{"formula": "BaZrPd2Sb2", "sg": "P-3m1", "xc": "DFT-LDA", "D(E) averaged from about 0.2 eV below to about 0.2 eV above EF [states/eV per atom]": 0.510}